monoclinic ZrO2 in P21/c, Hg on Zr's site, charge -1, spin 1/2, about C1 symmetry, nucleus: O with 2 Zr at 2.08 to 2.11 Å and 1 Hg at 2.20 Å, with the most spin by r2SCAN on HSE06 geometries (remark: this charge is never the stable one) -> ¹⁷O nuclear quadrupole coupling e²Qq/h -6.86 MHz, N↑ − N↓ in the atom's Voronoi cell 0.319 electrons
theta-Al₂O₃, vacancy–hydrogen complex (V(Al)–Hᵢ), charge +1, spin 3/2, on the Al site with 4 O at a mean 1.77 Å, about Cs symmetry, nucleus: O with 3 Al at 1.75 to 1.85 Å, 2.65 Å from the atom with the most spin, mean of 2 alike by r2SCAN on HSE06 geometries -> ¹⁷O nuclear quadrupole coupling e²Qq/h 3.39 MHz, N↑ − N↓ in the atom's Voronoi cell 0.039 electrons